Calculated properties

Calculations on ScTa3N6 (space group P21/c) with DFT-r2SCAN yield a mean atomic volume of 10.2 Å³ per atom.
With DFT-r2SCAN, we obtain for Hf5Fe2Cu (space group Cmcm) a mean atomic volume of 17.9 Å³ per atom.
Calculations on OsZn3 (space group P6_3/mmc) with DFT-r2SCAN yield a mean atomic volume of 13.6 Å³ per atom.
Calculations on BaAu2NbS4 (space group P1) with DFT-r2SCAN yield a mean atomic volume of 24.2 Å³ per atom.
With revTPSS, we obtain for FeCo2Ga2Ge (space group Cmmm) a mean atomic volume of 13.8 Å³ per atom.
With DFT-r2SCAN, we obtain for Ba3HfO5 (space group P4/nmm) a mean atomic volume of 21.2 Å³ per atom.
With DFT-r2SCAN, we obtain for Cr8B (space group Cmcm) a mean atomic volume of 12.1 Å³ per atom.
With DFT-r2SCAN, we obtain for Os2TaIn (space group Fm-3m) a mean atomic volume of 16.2 Å³ per atom.